Simulation summary

At the DD-PBE0 on HSE06 geometries level, a missing C atom next to the H interstitial in 4H-carborundum (4H polytype, charge 0, spin 1/2, on the quasi-cubic site of C, about Cs symmetry, nucleus: Si with 4 C at 1.88 to 1.90 Å, 3.14 Å from the atom with the most spin) (remark: the isotropic part lacks core polarization) shows a Fermi-contact hyperfine coupling a for silicon-29 of -14.1 MHz and an anisotropic HF interaction constant b for ²⁹Si (defined by A∥ = a + 2b) of -1.07 MHz.
According to HSE, Zn on Si's site in diamond cubic Si (Fd-3m) (charge -1, spin 1/2, about Cs symmetry, nucleus: Si with 3 Si at 2.34 to 2.35 Å and 1 Zn at 2.50 Å, with the most spin) (remark: the isotropic part lacks core polarization) has a Fermi-contact hyperfine coupling a for silicon-29 of -133 MHz and an anisotropic HF interaction constant b for ²⁹Si (defined by A∥ = a + 2b) of -40.6 MHz.